FeZr2(1 0 1) (space group #140), film thickness 10.4 Å; PBE (remark: doubtful: it includes the strain energy of another functional's geometry); E_surf 1.81 J/m2